First-principles data

ωB97M-V//ωB97X-D3(BJ) predicts that the gas-phase dissociative ionization e⁻ + TiCl3(NEt2) → TiCl2(NEt2) + Cl⁺ + 2 e⁻ (remark: not checked against measurements) has a thermodynamic energy threshold E_thr at 0 K of 16.98 eV. PBE0-D3(BJ)//ωB97X-D3(BJ) predicts that the gas-phase dissociative electron attachment e⁻ + WH2Cl3 → WHCl3 + H⁻ (remark: not checked against measurements; a structure keeps a stray imaginary mode) has a thermodynamic energy threshold E_thr at 0 K of 1.55 eV. CCSD(T)//ωB97X-D3(BJ) predicts that ZrH2Cl⁻ formation by electron attachment to gas-phase ZrH2Cl2 with loss of a neutral chlorine atom (remark: not checked against measurements; a ground state's spin is unsure) has a thermodynamic energy threshold E_thr at 0 K of 4.19 eV. ωB97M-V//ωB97X-D3(BJ) predicts that the reaction CF3CH2CH3(g) + e⁻ → CF3⁻(g) + C2H5⁺(g) + e⁻ (parent molecule: 1,1,1-trifluoropropane) (remark: not checked against measurements) has a thermodynamic energy threshold E_thr at 0 K of 10.53 eV. PBE0-D3(BJ)//ωB97X-D3(BJ) gives the gas-phase dissociative ionization e⁻ + Ti(OiPr)4 → Ti(OiPr)3 + OiPr⁺ (rearranged) + 2 e⁻ (remark: not checked against measurements) a thermodynamic energy threshold E_thr at 0 K of 9.65 eV. ωB97M-V//ωB97X-D3(BJ) predicts that the gas-phase dissociative electron attachment e⁻ + Si(OH)(OtBu)2 → Si(OtBu)2 + OH⁻ (remark: not checked against measurements) has a thermodynamic energy threshold E_thr at 0 K of 1.57 eV. B2GP-PLYP-D3(BJ)//ωB97X-D3(BJ) gives electron-attachment-induced NH3 loss from gas-phase Mo(CO)(NH3) giving Mo(CO)⁻ (remark: not checked against measurements; a ground state's spin is unsure) a thermodynamic energy threshold E_thr at 0 K of 0.39 eV. ωB97M-V//ωB97X-D3(BJ) gives the gas-phase dissociative electron attachment e⁻ + Ge(vinyl)4 → Ge(vinyl)3 + C2H3⁻ (remark: not checked against measurements) a thermodynamic energy threshold E_thr at 0 K of 2.96 eV. PBE0-D3(BJ)//ωB97X-D3(BJ) predicts that dissociative ionization of gaseous Ti(OH) to Ti + OH⁺ + 2 e⁻ by electron impact (remark: not checked against measurements; a ground state's spin is unsure) has a thermodynamic energy threshold E_thr at 0 K of 17.66 eV. B2GP-PLYP-D3(BJ)//ωB97X-D3(BJ) predicts that the gas-phase dissociative electron attachment e⁻ + (SiMe2O)3 → C6H17O3Si3⁻ (SMILES [CH2][Si]1(C)O[Si](C)(C)O[Si](C)(C)O1) + H (parent molecule: hexamethylcyclotrisiloxane) (remark: not checked against measurements) has a thermodynamic energy threshold E_thr at 0 K of 3.00 eV. ωB97M-V//ωB97X-D3(BJ) gives ReF⁻ formation by electron attachment to gas-phase ReF2 with loss of a neutral fluorine atom (remark: not checked against measurements) a thermodynamic energy threshold E_thr at 0 K of 3.96 eV. ωB97M-V//ωB97X-D3(BJ) predicts that the gas-phase dissociative electron attachment e⁻ + GaMe2(SH) → GaMe2 + SH⁻ (remark: not checked against measurements) has a thermodynamic energy threshold E_thr at 0 K of 1.54 eV. ωB97M-V//ωB97X-D3(BJ) gives the gas-phase ion-pair formation e⁻ + GaEt3 → GaEt2⁺ + C2H5⁻ + e⁻ (remark: not checked against measurements) a thermodynamic energy threshold E_thr at 0 K of 8.99 eV. PBE0-D3(BJ)//ωB97X-D3(BJ) gives electron-impact ion-pair formation from gas-phase TiCl4(PH3) giving TiCl3(PH3)⁺ and Cl⁻ (remark: not checked against measurements) a thermodynamic energy threshold E_thr at 0 K of 7.24 eV. CCSD(T)//ωB97X-D3(BJ) gives the gas-phase dissociative ionization e⁻ + HfCl(NMe2) → Hf(NMe2)⁺ + Cl + 2 e⁻ (remark: not checked against measurements; the spin-orbit correction may lower a closed shell slightly too much; spin-contaminated) a thermodynamic energy threshold E_thr at 0 K of 11.20 eV. CCSD(T)//ωB97X-D3(BJ) gives gas-phase negative ion formation via e⁻ + TiH3 → TiH2 + H⁻ (remark: not checked against measurements) a thermodynamic energy threshold E_thr at 0 K of 1.93 eV. PBE0-D3(BJ)//ωB97X-D3(BJ) gives dissociative ionization of gaseous ZrO(OH)2 to ZrO(OH)⁺ + OH + 2e⁻ by electron impact (remark: not checked against measurements) a thermodynamic energy threshold E_thr at 0 K of 11.79 eV. PBE0-D3(BJ)//ωB97X-D3(BJ) gives the gas-phase dissociative ionization e⁻ + Li(MeCp) → Li + MeCp⁺ + 2 e⁻ (remark: not checked against measurements; a ground state's spin is unsure) a thermodynamic energy threshold E_thr at 0 K of 11.25 eV. PBE0-D3(BJ)//ωB97X-D3(BJ) gives the gas-phase dissociative electron attachment e⁻ + WOCl4(NCMe) → WOCl3(NCMe)⁻ + Cl (NCMe: acetonitrile) (remark: not checked against measurements; a ground state's spin is unsure) a thermodynamic energy threshold E_thr at 0 K of 0.72 eV. r2SCAN-D4//ωB97X-D3(BJ) gives the gas-phase electron-impact dissociative ionization HSCH2CH2SH + e⁻ → CH2CH2SH⁺ (rearranged) + SH + 2e⁻ (parent molecule: 1,2-ethanedithiol) (remark: not checked against measurements) a thermodynamic energy threshold E_thr at 0 K of 9.69 eV. B2GP-PLYP-D3(BJ)//ωB97X-D3(BJ) predicts that dissociative ionization of gaseous MgCl(NH2) to MgCl⁺ + NH2 + 2e⁻ by electron impact (remark: not checked against measurements) has a thermodynamic energy threshold E_thr at 0 K of 11.24 eV. CCSD(T)//ωB97X-D3(BJ) gives the gas-phase ion-pair formation e⁻ + PCl2(OEt) → PCl2⁻ + OEt⁺ (rearranged) + e⁻ (remark: not checked against measurements) a thermodynamic energy threshold E_thr at 0 K of 8.49 eV. B2GP-PLYP-D3(BJ)//ωB97X-D3(BJ) gives the gas-phase dissociative electron attachment e⁻ + Ga(iPr)2 → Ga(iPr) + iPr⁻ (remark: not checked against measurements) a thermodynamic energy threshold E_thr at 0 K of 1.43 eV. B2GP-PLYP-D3(BJ)//ωB97X-D3(BJ) gives the gas-phase dissociative electron attachment e⁻ + SiMeCl2 → SiMeCl + Cl⁻ (remark: not checked against measurements) a thermodynamic energy threshold E_thr at 0 K of -0.14 eV. r2SCAN-D4//ωB97X-D3(BJ) predicts that the gas-phase dissociative electron attachment e⁻ + B(CO) → B⁻ + CO (remark: not checked against measurements) has a thermodynamic energy threshold E_thr at 0 K of 1.34 eV. B2GP-PLYP-D3(BJ)//ωB97X-D3(BJ) gives the gas-phase dissociative ionization e⁻ + Mo(EtCp)2 → Mo(EtCp)⁺ (rearranged) + EtCp + 2 e⁻ (remark: not checked against measurements) a thermodynamic energy threshold E_thr at 0 K of 11.18 eV. CCSD(T)//ωB97X-D3(BJ) predicts that the gas-phase dissociative ionization e⁻ + BHEt → BH⁺ + C2H5 + 2 e⁻ (remark: not checked against measurements) has a thermodynamic energy threshold E_thr at 0 K of 13.08 eV. r2SCAN-D4//ωB97X-D3(BJ) gives the gas-phase dissociative ionization e⁻ + PH2(NMe2) → PH2⁺ + NMe2 + 2 e⁻ (remark: not checked against measurements) a thermodynamic energy threshold E_thr at 0 K of 12.63 eV. r2SCAN-D4//ωB97X-D3(BJ) predicts that the gas-phase ion-pair formation e⁻ + Bi(vinyl) → Bi⁺ + C2H3⁻ + e⁻ (remark: not checked against measurements; an atom's spin-orbit lowering may be too small) has a thermodynamic energy threshold E_thr at 0 K of 9.06 eV. PBE0-D3(BJ)//ωB97X-D3(BJ) predicts that the gas-phase dissociative ionization e⁻ + SiCl3(acac) → SiCl2(acac)⁺ + Cl + 2 e⁻ (acac: acetylacetonato) (remark: not checked against measurements) has a thermodynamic energy threshold E_thr at 0 K of 8.91 eV. B2GP-PLYP-D3(BJ)//ωB97X-D3(BJ) predicts that electron-attachment-induced CO loss from gas-phase Mo(CO)2 giving Mo(CO)⁻ (remark: not checked against measurements; a ground state's spin is unsure) has a thermodynamic energy threshold E_thr at 0 K of 1.38 eV. ωB97M-V//ωB97X-D3(BJ) predicts that the gas-phase ion-pair formation e⁻ + AuMe(NH3) → Au(NH3)⁺ + CH3⁻ + e⁻ (remark: not checked against measurements) has a thermodynamic energy threshold E_thr at 0 K of 9.87 eV.